* amorphous multicomponent oxide with In, Ga and Zn cations in a mole ratio of 5:1:6, In atom (neighbours O at 2.11, 2.12, 2.13, 2.16, 2.33 and 2.39 Å; nearest metal Zn at 3.03 Å; 4.4 Å from the defect) at an O vacancy (charge +1; the missing O was bonded to 2 In, 1 Ga and 1 Zn; nearest metals Ga at 1.8 Å, In at 2.0 Å, Zn at 2.4 Å, In at 2.7 Å and In at 3.6 Å): HSE06 on r²SCAN geometries (remark: a learned potential made the glass; this form is never the stable one in HSE06) integrated s spin density within the atom's PAW sphere 0.004 electrons, α minus β p-electron population in the atom's PAW sphere 0.004 electrons, d contribution to the atomic spin moment inside the PAW sphere 0.001 electrons
* a CuInP2S6-type monolayer of CuInP2S6, at +1% biaxial strain, in a form with the mobile ion in the middle plane, moved towards the other metal, on the polar form's lattice: r²SCAN+rVV10 (remark: not checked against measurements) ΔE relative to the polar state 241.65 meV per 10-atom cell